DFT results

compound; symmetry; theory; density of states within about 0.4 eV of the Fermi energy [states/eV per atom]; maximum atom-resolved spin moment [μB]
InCrO2; No. 12; r²SCAN; 0.050; 2.828